Computed values

Ru(0001), with a quarter layer of O in hcp hollows (2×2), tetrakis(dimethylamido)hafnium adsorbed on a full inhibitor layer of aniline (bound by aniline → C6H6N* + ½ H2; 4.0 per nm²), 1.76 nm² cell
functional: transition-state theory on r2SCAN+rVV10
remark: not checked against measurements; with estimated vibrations
base-10 logarithm of the rate constant for desorption of the intact molecule in s⁻¹ at 150 °C: 11.9